Calculated properties

compound  symmetry  case  functional  remark  top zone-centre optical mode [1/cm]
scandium tungsten nitride (ScWN$_{3}$)  Pm  -  DFT (PBEsol)  without LO-TO splitting  908
Lu-Ti-Ga compound LuTi$_{2}$Ga$_{4}$  I4/mmm  -  r2SCAN meta-GGA  without LO-TO splitting  306
Lu-Pt-Al compound Lu$_{2}$PtAl$_{3}$  R$\bar{3}$m  -  BEEF-vdW  without LO-TO splitting  395
TaIr3  P63/mmc  -  r2SCAN meta-GGA  without LO-TO splitting  211
tantalum titanium carbide (TaTiC$_{2}$)  Pmmn  -  DFT (PBEsol)  without LO-TO splitting  666
rubidium cobalt selenide (RbCoSe$_{2}$)  I$\bar{4}$m2  -  PET-OMat-S (machine-learned potential)  without LO-TO splitting  284
ScAsTe  P4/nmm  -  BEEF-vdW  without LO-TO splitting  210
Nb-Mo-Pt compound Nb$_{4}$Mo$_{3}$Pt  Pmmm  biaxially strained by +1.5% in the (001) plane  HSE06 hybrid DFT  without LO-TO splitting  260
YHgNS  R$\bar{3}$m  -  r2SCAN+D3(BJ)  without LO-TO splitting  324
Ru$_{2}$GeSn  P4/mmm  -  HSE06 hybrid DFT  without LO-TO splitting  262
CaSn4  I4/mmm  -  DFT (PBEsol)  without LO-TO splitting  132
TiAu4  I4/m  +1.6% biaxial strain in the (110) plane  DFT (PBEsol)  without LO-TO splitting  203